formula, symmetry, functional, remark, net magnetic moment [μB/atom], lab value
Ta3B, P42/n, DFT-r2SCAN, -, 0.00, -
CrTe, Fm-3m, r²SCAN+rVV10, -, 2.00, "CrTe (hexagonal pyrrhotite structure, P63/mmc): saturation moment per atom = 1.2 μB (0 K)"
Co2GeO5, Pnnm, r²SCAN+U, -, 0.25, -
Ti4B2N, Pmn21, DFT-r2SCAN, -, 0.00, -
TiP, I41md, r²SCAN+rVV10, the magnetic order is undecided, 0.36, -
CuPdO2, Pmm2, DFT-r2SCAN, -, 0.00, -
Li2FeO3, C2/m, DFT-HSE06, -, 0.00, -
Mn2SiO6, Pbcn, DFT-HSE06, -, 0.00, -
MnFeIn2O6, Ibca, r²SCAN+U, the magnetic order is undecided, 0.00, -
FeNi4, I4/m, DFT-r2SCAN, -, 1.16, "FeNi4 (fcc, Fm-3m): saturation moment per atom = 1 μB (0 K)"
Li6Cu5AuAs2OCl2, P4/mmm, SCAN, -, 0.00, -
BaMn3Se4, P-43m, DFT-r2SCAN, -, 0.00, -